{"formula": "MgAt2", "sg": "I-42d", "xc": "HSE06 hybrid DFT", "formation energy from the elements [eV atom⁻¹]": -1.3}